First-principles data

sodium manganese dioxide (P2/c)
functional: hybrid DFT (HSE06)
net moment: 0.00 μB/atom

Ni (R-3m)
functional: hybrid DFT (HSE06)
net moment: 0.83 μB/atom
observed: Ni (Fm-3m): saturation moment per atom 0.6 μB (bulk)

NbMoIr2Co4 (Amm2)
functional: DFT (r2SCAN)
net moment: 0.40 μB/atom

Ni7Si (Fm-3m)
functional: AM05
net moment: 0.33 μB/atom

Mo2FePt9 (P4/mmm), on the lattice of Cr2FePt9
functional: r2SCAN+rVV10
net moment: 0.63 μB/atom

Hf2Pt2Co2ZnGa (P-4m2), at 4.5 GPa
functional: DFT-PBEsol
net moment: 0.26 μB/atom

Ni3In (P63/mmc), at 12 GPa
functional: DFT (r2SCAN)
net moment: 0.20 μB/atom

CoAu2Ni2 (I4mm)
functional: hybrid DFT (HSE06)
net moment: 0.75 μB/atom

Cs2CrBr6 (Fm-3m), +1% uniaxial strain along [110]
functional: optB88-vdW
net moment: 0.26 μB/atom

HfMoSn2Se8 (C2/m), -2.25% equibiaxial strain in (010)
functional: hybrid DFT (HSE06)
net moment: 0.16 μB/atom

SmSeF (P4/nmm)
functional: DFT (r2SCAN)
net moment: 1.68 μB/atom

RbFeGaF6 (P312), under +3.6% shear between [0001] and [1-100]
functional: PBE0
net moment: 0.44 μB/atom

SrIrCo (Imma)
functional: DFT (LDA)
net moment: 0.51 μB/atom

SrMnSn (P4/nmm), under 0.5 GPa pressure
functional: DFT-PBEsol
net moment: 0.00 μB/atom

Cr2Co3Cu (P4/mmm)
functional: DFT (LDA)
net moment: 0.00 μB/atom

CoNi2Al (P4/mmm), on the lattice of CoNi2Ga
functional: DFT-PBEsol
net moment: 0.44 μB/atom